Q: What does r²SCAN+D3(BJ) give for ordered BiSbS$_{0.5}$Se$_{0.5}$Te$_2$ (Cm) (-1% uniaxial strain parallel to [001])?
A: The unit-cell edge length a is 20.34 Å, the lattice constant b is 4.249 Å, the unit cell dimension c is 7.267 Å, the crystallographic density D$_x$ is 6.844 g/cm3, the mean NN distance is 2.904 Å and the shortest S–neighbor distance in the first coordination shell is 2.575 Å.

Task: estimate the DFT-r2SCAN result for intermetallic Pt$_2$CuAl (P4/mmm).
Answer: unit-cell edge length a 3.972 Å, unit cell dimension c 3.489 Å, crystallographic density D$_x$ 14.50 g/cm3 and mean NN distance 2.643 Å

Task: estimate the DFT-r2SCAN result for potassium gold carbide (KAuC$_2$) (P4$_2$/mmc).
Answer: unit-cell edge length a 5.151 Å, unit cell dimension c 7.439 Å, crystallographic density D$_x$ 4.376 g/cm3, mean NN distance 1.917 Å and average distance between K and its 8 nearest neighbours 3.236 Å

Task: estimate the DFT-r2SCAN result for InGeTe2 (R-3m) (+0.5% uniaxial strain along [1-100]).
Answer: unit-cell edge length a 4.323 Å, unit cell dimension c 21.12 Å, crystallographic density D$_x$ 6.473 g/cm3, mean NN distance 3.026 Å, shortest Te–neighbor distance in the first coordination shell 3.001 Å and longest Te–X distance (X = first-shell neighbor) 3.105 Å

Task: estimate the DFT-r2SCAN result for gallium aluminum nitride (GaAl$_2$N$_3$) (I$\bar{4}$m2) (at a pressure of 3 GPa).
Answer: unit-cell edge length a 3.109 Å, unit cell dimension c 13.15 Å, crystallographic density D$_x$ 4.330 g/cm3, mean NN distance 1.891 Å, shortest Al–neighbor distance in the first coordination shell 1.880 Å and longest Al–X distance (X = first-shell neighbor) 1.888 Å

Q: What does DFT-PBEsol give for intermetallic LaYGa$_2$Al$_2$ (P$\bar{3}$m1)?
A: The unit-cell edge length a is 4.293 Å, the unit cell dimension c is 8.346 Å, the crystallographic density D$_x$ is 5.251 g/cm3 and the mean NN distance is 2.728 Å.

Task: estimate the DFT-HSE06 result for ordered Hg$_{0.25}$Zn$_{0.75}$S (Cm).
Answer: unit-cell edge length a 14.53 Å, lattice constant b 3.908 Å, unit cell dimension c 6.797 Å, crystallographic density D$_x$ 5.098 g/cm3, mean NN distance 2.374 Å and angle β between the conventional lattice vectors a and c 117.6 °

Task: estimate the DFT-r2SCAN result for intermetallic Sc$_2$ZnIn (P4/mmm).
Answer: unit-cell edge length a 3.414 Å, unit cell dimension c 6.979 Å, crystallographic density D$_x$ 5.515 g/cm3, mean NN distance 2.937 Å, shortest Zn–neighbor distance in the first coordination shell 2.894 Å and longest Zn–X distance (X = first-shell neighbor) 2.894 Å